Within r²SCAN, of the electrons alone, at long wavelengths, monoclinic Cs3F6In (P2_1/c, no. 14) is found to have a refraction index of 1.481 and a linear birefringence of 0.003.
monoclinic IOSc (P2_1/c, no. 14) was studied in r²SCAN, of the electrons alone, where its refraction index equals 2.101 and its linear birefringence equals 0.259.